Compound; Space group; Functional; Result
(0001)-oriented BZr surface; R-3m, #166; the study of adsorption in BEEF-vdW (on RPBE's structures); "standard deviation of the hydrogen adsorption energy over the BEEF-vdW ensemble 0.09 eV; Bayesian error estimate for the OH adsorption energy (BEEF-vdW) 0.30 eV; BEEF-vdW ensemble uncertainty in the adsorption energy difference between H and OH 0.23 eV"
(211)-oriented Ga6Ir7Sc4 surface; Im-3m, #229; r²SCAN+rVV10; surface energy γ 2.0 J m⁻²